At the ωB97X-D3(BJ) level, the transition state of the gas-phase ligand exchange Cu(acac)2 + SiCl4 → Cu(acac)Cl + SiCl3OC(CH3)(CHC(CH3)(O)) (doublet path, step 1 of 2; acac: acetylacetonate) shows a Cu-O distance (bond that the reaction breaks) of 2.09 Å, a Cu-O Mayer bond order (bond that the reaction breaks) of 0.55, a Si-Cl distance (bond that the reaction breaks) of 2.16 Å, a Si-Cl Mayer bond order (bond that the reaction breaks) of 0.90, a Cu-Cl distance (bond that the reaction forms) of 2.34 Å and a Cu-Cl Mayer bond order (bond that the reaction forms) of 0.52.